DFT results

HSE06 + one-dimensional multiphonon theory predicts that a phosphorus substitutional on oxygen in β-Ga₂O₃ (3-coordinate O site, mean O–Ga bond length 1.87 Å, spin-only moments 1 μB (charge +2) and 0 μB (charge +1), charge +2 in a higher-lying local minimum) (remark: one charge is never the lowest (negative U); the host also self-traps holes; from an extrapolated curve; the repulsion is overstated; such values missed their lab check badly, and real capture can be far faster) has a direct multiphonon-emission cross section for valence-band hole capture at 300 K, q = +1 of 1.8e-20 cm², a direct multiphonon-emission cross section for valence-band hole capture at 150 K, q = +1 of 6.6e-22 cm², a direct multiphonon-emission cross section for valence-band hole capture at 450 K, q = +1 of 7.9e-20 cm², a hole capture coefficient Cp at 300 K by direct multiphonon capture, initial charge state +1 of 1.1e-13 cm³/s and an activation energy of the hole capture cross section near 300 K for charge state +1 of 0.10 eV.

r2SCAN+rVV10 on rev-vdW-DF2 geometries predicts that an ordered monolayer of the alkyne C6H10 (C-H* + R-C≡CH → C-CH=CHR*, R = butyl) on diamond(111), with one H on each top C atom (remark: this kind of calculation missed its lab check) has a surface coverage that minimizes the energy per molecule (out of 3.65, 4.56 and 5.21) of 5.21 molecules/nm².

harmonic transition-state theory on RPBE//rev-vdW-DF2 gives the step ZrCl₄* + AlH₂* → AlH₂Cl* + ZrCl₃* on ZrAl₃(110) (D0_23 structure, Al-terminated) a log10 of the forward rate constant in s⁻¹ at 200 °C, per site at unit coverages of 7.6, a log10 of the forward rate constant in s⁻¹ at 300 °C, per site at unit coverages of 8.5, a log10 of the forward rate constant in s⁻¹ at 400 °C, per site at unit coverages of 9.1 and a log10(k_rev/s⁻¹) at 300 °C, per site at unit coverages of 9.5.

PBEsol on r2SCAN+rVV10 geometries gives Sn-doped SrZrO₃ perovskite (6 Sn replacing Zr per 8 f.u.) (one special quasirandom structure relaxed to zero stress, space group P21/m, pseudocubic a ≤ b ≤ c) (remark: not checked against measurements) a mean Born dynamical charge of zirconium in the a direction of 5.57 e, a mean Born charge of zirconium in the b direction of 5.48 e, a ⟨Z*cc⟩ of Zr of 6.01 e, a mean Born dynamical charge of oxygen in the a direction of -2.40 e, a mean Born charge of oxygen in the b direction of -2.40 e and a ⟨Z*cc⟩ of O of -2.41 e.

DD-r2SCAN gives a pair made of a substitutional sulfur impurity and a substitutional boron impurity in diamond-cubic Ge (total magnetic moment 0 μB for q = +1 and 1 μB for q = 0) (remark: such values missed their lab check) a vertical emission energy for recombination of a conduction band electron with the defect in charge state +1 of 0.32 eV, a vertical electron photoionization energy of the defect in charge state 0 of 0.66 eV and a vertical photoionization energy for hole emission from charge state +1 of 0.38 eV.

r2SCAN ΔSCF on r2SCAN+rVV10 geometries gives an As atom (bonded to 3 H, and to Al of the surface) of intact adsorbed AsH3 on bare, unpassivated (101̄0) AlN (coverage = 1.08/nm2) (remark: its lab check passed, but had no case like this; its calibration, in a metal, may not carry over; at best metastable, as a reacted form is lower) an EB(As 3d5/2) (adsorbate-free surface E_vac = 0, calibrated to one experimental line) of 48.48 eV.

r2SCAN ΔSCF gives an O atom (neighbours Ga at 1.79 Å (which has 4 O), Ga at 1.84 Å (4 O), Ga at 1.93 Å (5 O); 2.23 Å from the defect) at an O vacancy (charge +2; the missing O was bonded to 3 Ga; nearest metals Ga at 2.4 Å, Ga at 2.7 Å, Ga at 2.9 Å, Ga at 3.3 Å and Ga at 3.5 Å) in amorphous In-Ga-Zn oxide (In:Ga:Zn = 1:4:1) (remark: not checked against measurements; a learned potential made the glass; without the cell's charged background, about 0.2 eV higher per unit of positive charge) a XPS chemical shift ΔEb of the O 1s level relative to its mean in the defect-free film of 1.01 eV.

hybrid DFT (HSE06) gives (V_N + O) near the interface of polar-oriented Al₀.₂₅Ga₀.₇₅N with overlying Si₃N₄ (1.4 Å from interface 1 on the Al₀.₂₅Ga₀.₇₅N side, metal-face Al₀.₂₅Ga₀.₇₅N(0001) in contact with Si₃N₄) (remark: one site in one model) a total spin moment in charge state +1 of 0.00 μ_B, a nearest-neighbor distance of the O atom, to Ga, charge state +1 of 1.976 Å and a partial charge of the oxygen atom from intrinsic atomic orbitals, charge state +1 of -0.71 e.

ωB97M-V/SMD//B3LYP-D4 predicts that the intermediate in the aqueous oxidation of the Si-Ge bond of SiH3-GeH3 (a cluster model of SiGe) by H2O2 with NH3 (3 further explicit waters, etchant at 1 mol/L, its parts already together, multistep oxidation; at this point: adduct) has a Wiberg bond order between the central Si and the leaving Ge of 0.91, a net atomic charge of the silicon centre from intrinsic atomic orbitals of 0.57 e, an IAO atomic charge on the departing Ge atom of 0.14 e and a Wiberg bond order (WBO) of the new silicon–oxygen bond of 0.32.

DFT (r2SCAN) gives niobium diffusion by exchange with a vacancy in Ta₂AlC (#194) (on the Al sublattice, in a pair with one Al vacancy) (remark: not checked against measurements) a solute–vacancy binding energy (positive = attractive) of -0.07 eV.

transition-state theory with Eckart tunneling on PW6B95-D3(BJ)//ωB97X-D3(BJ) predicts that the vapor-phase conversion of IrCl(CO)₃ and SiH₃ into Ir(CO)₃ and SiH₃Cl by an abstraction mechanism (remark: not checked against measurements; in ωB97M-V at 300 °C it's limited by collisions, so only an upper bound; overstated, as the saddle lies below the reactants; strong spin-orbit coupling is left out) has a log10 of the high-pressure-limit rate constant (cm³ molecule⁻¹ s⁻¹) at 100 °C of -9.4, a log10 of the high-pressure-limit rate constant (cm³ molecule⁻¹ s⁻¹) at 200 °C of -9.3, a log10 of the high-pressure-limit rate constant (cm³ molecule⁻¹ s⁻¹) at 300 °C of -9.4 and a log10 of the high-pressure-limit rate constant (cm³ molecule⁻¹ s⁻¹) at 400 °C of -9.6.

LAK on r2SCAN geometries gives an O atom (bonded to 2 In and 1 Ga at 1.89 to 2.10 Å) in amorphous In-Ga oxide (In:Ga = 1:2) (defect-free, quenched sample 5) (remark: such values missed their lab check; a learned potential made the glass) a ¹⁷O quadrupolar coupling constant C_Q of 4.61 MHz.

RPBE predicts that B_Si at the coincidence-site-lattice interface between Si-terminated NiSi₂(111) and N-terminated TiN(111) (area per solute 0.88 nm², supercell with 7:12 surface cells, rotation angle 10.9°, in-plane strains in TiN of -2.8% and -2.8%) (remark: the same calculation in r2SCAN missed its lab check; an idealized interface, with no sites tried inside the TiN; the conductor would break within itself first; the fracture surfaces are metastable) has a free-surface minus interface segregation energy per solute atom (Rice-Wang, negative = embrittling), with the solute on the NiSi₂ fracture surface of 0.01 eV.

rev-vdW-DF2 gives the band of the bend of OH bonded to two Hf (the lower in wavenumber of 2 such; 2 modes per cell) at the reacting site before the step O-H* + ZrCl4 → O-ZrCl3* + HCl on hydroxylated m-HfO₂(1̄11) with 2.3 terminal and 2.3 bridging OH groups per nm² (in-plane cell area of 1.3 nm²) (remark: not checked against measurements) an infrared intensity I⊥ (per cell, field perpendicular to the surface plane) of 49 km/mol.

DFT (r2SCAN) predicts that Fe on In's site at the In core of the 90° Shockley partial in InP (#216) (Burgers vector 1/6⟨112⟩, line along ⟨110⟩, glide plane (111), core structure: glide set, with the double-period reconstruction, one defect per 16.7 Å of line) has a shortest interatomic distance to Fe at the core in charge state +1 of 2.30 Å, a Löwdin Q(Fe), core site, charge state +1 of 0.94 e, a local magnetic moment of Fe at the dislocation core, charge state +1 (Hirshfeld partitioning) of 3.34 μ_B, a lowest-energy site to core center distance (q = +1) of 3.7 Å and a ΔV/V (Voronoi) of its most favorable site in the clean core (q = +1) of 8.8 %.

LAK on r2SCAN geometries gives an O atom (bonded to 3 Ga; 3.07 Å from the defect) at an O vacancy with one H 3.9 Å away (charge +1; as H on metal; the missing O was bonded to 3 Ga; the metals nearest to the vacant site are Ga at 1.8 Å, Ga at 2.1 Å, Ga at 2.4 Å, Ga at 2.9 Å and Ga at 3.2 Å) in a-GaZnO (Ga:Zn = 5:1) (remark: such values missed their lab check; a learned potential made the glass) a ¹⁷O quadrupolar coupling constant C_Q of 5.71 MHz.

r2SCAN on HSE06 geometries predicts that a pair made of interstitial hydrogen and a tungsten substitutional on hafnium in ordered Hf₀.₅Zr₀.₅O₂ (#7) (polar orthorhombic phase, Hf and Zr in alternate (001) planes, charge -2, spin 1/2, about C1 symmetry, nucleus: Zr with 7 O at 2.03 to 2.35 Å, 3.76 Å from the atom with the most spin) has a Voronoi spin population of the atom of 0.006 electrons.

LAK on r2SCAN geometries gives an O atom (bonded to 4 Zn at 1.91 to 2.14 Å) in a-InZnO (In:Zn = 1:5) (melt-quench model no. 5, without defects) (remark: such values missed their lab check; a learned potential made the glass) a ¹⁷O quadrupolar coupling constant C_Q of 2.69 MHz.

DFT (r2SCAN) predicts that wurtzite GaN with Ca on 8.33% of the cation sites and Si on 8.33% of the cation sites ((0001) film at 0% biaxial strain, one quasi-random Ga40Ca4Si4N48 cell) (remark: not checked against measurements) has a lattice parameter a of 3.208 Å and a unit-cell edge c of 5.221 Å.

PW6B95-D3(BJ)//ωB97X-D3(BJ) predicts that the ligand-exchange reaction IrF₆ + Al(N(CH₃)₂)3 → Ir(N(CH₃)₂)F₅ + Al(N(CH₃)₂)2F in the gas phase (remark: not checked against measurements; spin-contaminated; strong spin-orbit coupling is left out) has a reaction enthalpy ΔHr (298 K) of -289.1 kJ/mol.

r2SCAN+rVV10 predicts that a single W atom adsorbed on Rh(111) at a biaxial strain of −3% (remark: this method missed its lab check on metal adatoms; the slab's magnetism may be an artefact) has an Eb of the adatom relative to the free atom (negative = bound) of -6.066 eV.

PBE0-D3(BJ)/SMD//B3LYP-D4 predicts that the solution-phase reaction H₂O₂ + GeF₂(OH)(GeH₃) → H₂O + GeF₂(OH)(OGeH₃) (solvent: water) (purely implicit solvation in pure water, undissociated molecules at 1 M) (remark: checked against only a few measurements) has a Gibbs free energy change for the reaction at 25 °C of -325.3 kJ/mol.

rev-vdW-DF2 predicts that the Ir(CF₃C(O)CC(CF₃)O) fragment adsorbed on the (100) surface of iridium (remark: this method missed its lab check) has a formation energy referenced to solid Ir and gas-phase H₂O, CH₄, HF and H₂ of 9.15 eV.

RPBE//rev-vdW-DF2 predicts that the reaction MoH2(EtCp)2* → MoH2(cyclo[C(CH2CH2)CHCHCHCH])(EtCp)* + H* on Mo(110) precovered with 9.1 NH per nm² (1.75 nm² cell) (remark: the layer rearranges into a higher form than its reference, and a lower one may exist; an adsorbate's ring lies on the surface, and has nearly left its metal; the layer has a lower arrangement that the search missed; the program warned about an electronic state; the reactant is unbound in this method, so this means little) has a transition-state energy relative to the adsorbed reactant of 1.56 eV.

PBEsol on HSE06 geometries gives a pair made of a zirconium substitutional on silicon and a zirconium substitutional on silicon in low quartz (SiO₂) (charge +1, spin 1/2, about C1 symmetry, nucleus: Zr with 6 O at 1.90 to 2.83 Å, part of the defect, 2.17 Å from the atom with the most spin) an e²qQ/h (⁹¹Zr) of -61.0 MHz and a Voronoi spin population of the atom of -0.018 electrons.

DFT (r2SCAN) predicts that an In atom (neighbours O at 2.13, 2.15, 2.16, 2.16 and 2.22 Å; H at 2.01 Å; nearest metal In at 3.19 Å; 2.01 Å from the defect) at an O vacancy holding one H (charge -1; as H on metal; the missing O was bonded to 3 In; nearest metals In at 2.0 Å, In at 2.1 Å, In at 2.3 Å, In at 3.1 Å and In at 3.3 Å) in amorphous indium gallium zinc oxide with an atomic ratio of In:Ga:Zn = 4:1:1 (remark: not checked against measurements; a learned potential made the glass; metals trap two of the electrons, and in HSE06 such forms are almost never as stable as charge +1; includes a lasting rearrangement of the glass; without the cell's charged background, about 0.2 eV higher per unit of positive charge; with the core hole its sign may differ) has an initial-state In 1s core-level binding energy shift relative to the In average in the defect-free film of 0.08 eV and an initial-state indium 1s core-electron binding energy minus that of the same atom without the defect of 0.13 eV.

r2SCAN+rVV10 predicts that an MFM capacitor of tetragonal (P4mm) KNbO₃ (001) with its Co-terminated CoAl(001) top and bottom electrodes shorted (16 cation planes thick, NbO₂ bottom and KO top terminations, CoAl electrodes in the CsCl structure coherently strained to the film, atomically sharp monodomain model, upward polarization (toward the top interface), layer index counted from the interface P points away from) (remark: not checked against measurements) has a LDOS at EF (cation plane 7) of 0.00024 per eV per cation, a LDOS at EF (cation plane 8) of 4.5e-06 per eV per cation, a LDOS at EF (cation plane 9) of 0.00016 per eV per cation, a LDOS at EF (cation plane 10) of 7e-06 per eV per cation, a LDOS at EF (cation plane 11) of 0.00077 per eV per cation and a LDOS at EF (cation plane 12) of 4.7e-05 per eV per cation.

hybrid DFT (HSE06) gives a pair made of interstitial hydrogen and a calcium substitutional on yttrium in cubic Y₂O₃ (#206) (charge -1, spin 1/2, on the Y site with 6 O at a mean 2.28 Å, about C1 symmetry, nucleus: O with 4 Y at 2.25 to 2.32 Å, 2.76 Å from the atom with the most spin) (remark: this charge is never the stable one) an atomic p spin population ρp (PAW sphere) of 0.020 electrons.

hybrid DFT (HSE06) predicts that the V_O + 2H defect close to the Al₂O₃/GaN(0001) interface (Al₂O₃/GaN interface #1 (Ga-polar, (0001)), 4.8 Å on the amorphous Al₂O₃ side) (remark: one site in one model) has a total spin moment in charge state 0 of 0.00 μ_B.

ωB97M-V/SMD//B3LYP-D4 with no outer waters predicts that aqueous [Cu(C4H4O4)(H2O)]⁻ (distorted T-shaped, singlet, ligand bound by 2 carboxyl O; ligand, in any protonation state: succinate) has a smallest Wiberg bond index for carboxy O atoms bound to Cu of 0.08, a largest Wiberg index of the Cu–O bonds to carboxyl donor atoms of 0.21 and a Wiberg bond order between Cu and coordinated water of 0.16.

r2SCAN molecular dynamics gives a recoiling N atom in BN (hexagonal BN structure, bonded to 3 B, 192-atom cell at 0 K, at r2SCAN+rVV10's lattice, kicked along [-0.1 -0.52 0.62 1], 77° from pointing at a bonded neighbour, on a line that passes 1.2 Å from the B atom 3.0 Å ahead) a maximum PKA displacement at a recoil energy of 11.9 eV of 1.58 Å, a maximum PKA displacement at a recoil energy of 14.3 eV of 1.77 Å, a maximum PKA displacement at a recoil energy of 17.2 eV of 2.00 Å, a maximum PKA displacement at a recoil energy of 20.6 eV of 3.06 Å, a maximum PKA displacement at a recoil energy of 22.6 eV of 3.19 Å and a maximum PKA displacement at a recoil energy of 24.8 eV of 3.14 Å.

rev-vdW-DF2 gives Ir(CH₂CHCH₂) on Si-terminated IrSi(011) (cell axes b < a < c) pre-covered with 15.3 Si/nm² (in-plane cell area 1.57 nm²) (remark: the surface itself rearranges; an adsorbed state may be short-lived; the layer is metastable) a shortest Ir-Si distance (adsorbate Ir, surface Si) of 2.42 Å, a shortest bond from adsorbate Ir to surface Ir of 2.93 Å, a shortest C-Si distance (adsorbate C, surface Si) of 1.92 Å, a largest C-H bond length inside the adsorbate of 1.10 Å, a largest Ir-C bond length inside the adsorbate of 2.40 Å and a d_max(C-C) within the adsorbate of 1.50 Å.